First-principles data

vdW-DF-cx run on FeB-type LaSi [Pnma] finished: net magnetic moment μ = 0.00 Bohr magnetons per atom
PBE0 run on pyrite-type nickel diselenide [Pa-3, cubic] (remark: in its own antiferromagnetic order) finished: net magnetic moment μ = 0.00 Bohr magnetons per atom
r2SCAN-L run on rhombohedral TiF3 [R-3c] (remark: in its own antiferromagnetic order) finished: net magnetic moment μ = 0.00 Bohr magnetons per atom
r2SCAN+D3 run on cubic Mn5Si3O12 [Ia-3d, cubic] (remark: D3 may have made this false) finished: net magnetic moment μ = 0.00 Bohr magnetons per atom